## monoclinic As1 Ge1 Pt2 Y4 in Pm, #6
r²SCAN results
density: 8.15 g cm⁻³
E_compound − E_competing phases: 79 meV atom⁻¹
cohesive energy Ec: 5.63 eV per atom
electronic density of states at the Fermi level N(EF): 0.48 per eV per atom

## triclinic B5 Li3 O10 Sn1 in P1̄, #2
r²SCAN results
E_f: -2.41 eV per atom

## Ca7SnSb2O2 in I4mm, (001) surface
r²SCAN results
surface formation energy: 0.59 J/m^2

## monoclinic In3 S2 Se2 in C2/m, #12, (201) surface plane
r²SCAN results
WF: 4.14 eV